We ran r2SCAN on TiO2 (titanium dioxide) (No. 141) (anatase, [100] tension, other stress components zero) (remark: past the first instability in r2SCAN) and found that its lowest phonon frequency (over a small supercell's wavevectors without the translations, negative if imaginary, at 5% tensile strain) is -3.16 THz, its lowest phonon frequency (over a small supercell's wavevectors without the translations, negative if imaginary, at 10% tensile strain) is -7.64 THz and its lowest phonon frequency (over a small supercell's wavevectors without the translations, negative if imaginary, at 17.5% tensile strain) is -10.50 THz. We ran r2SCAN on Ru (ruthenium) (No. 225) (under uniaxial compression along [110], all other stress components relaxed) and found that its lowest phonon frequency (over a small supercell's wavevectors without the translations, negative if imaginary, at 4% compressive strain) is 2.91 THz and its lowest phonon frequency (over a small supercell's wavevectors without the translations, negative if imaginary, at 6% compressive strain) is 1.99 THz. When RuO2 (ruthenium(IV) oxide) (No. 136) (rutile type, shear system (110)[001], other stress components held at zero) is calculated with r2SCAN (remark: run without spin, though a magnetic state lies lower at the highest stress), the lowest phonon frequency (over a small supercell's wavevectors without the translations, negative if imaginary, at 17.5% shear strain) is 1.72 THz and the lowest phonon frequency (over a small supercell's wavevectors without the translations, negative if imaginary, at 24.5% shear strain) is 1.52 THz. We ran r2SCAN on BN (boron nitride) (No. 186) (wurtzite phase, under pure shear stress on the (0001) plane in the [1-100] direction) and found that its lowest phonon frequency (over a small supercell's wavevectors without the translations, negative if imaginary, at 17.5% shear strain) is 8.12 THz and its lowest phonon frequency (over a small supercell's wavevectors without the translations, negative if imaginary, at 24.5% shear strain) is 6.12 THz. We ran r2SCAN on CdTe (F-43m) (in compression along [100], other stresses relaxed) and found that its lowest phonon frequency (over a small supercell's wavevectors without the translations, negative if imaginary, at 20% compressive strain) is 0.63 THz, its lowest phonon frequency (over a small supercell's wavevectors without the translations, negative if imaginary, at 26% compressive strain) is 0.34 THz and its lowest phonon frequency (over a small supercell's wavevectors without the translations, negative if imaginary, at 28% compressive strain) is 0.13 THz. When PtAl2 (platinum dialuminide) (No. 225) (C1 (fluorite) structure, fully relaxed tensile deformation in the [211] direction) is calculated with r2SCAN (remark: past the first instability in r2SCAN), the lowest phonon frequency (over a small supercell's wavevectors without the translations, negative if imaginary, at 7.5% tensile strain) is -0.85 THz. When W (tungsten) (No. 223) (A15 phase, under uniaxial tensile stress along [110]) is calculated with r2SCAN (remark: past the first instability in r2SCAN), the lowest phonon frequency (over a small supercell's wavevectors without the translations, negative if imaginary, at 17.5% tensile strain) is -1.57 THz. We ran r2SCAN on CdS (cadmium sulphide) (No. 186) (wurtzite phase, under uniaxial tensile stress in the [0001] direction) and found that its lowest phonon frequency (over a small supercell's wavevectors without the translations, negative if imaginary, at 16.9% tensile strain) is 0.99 THz.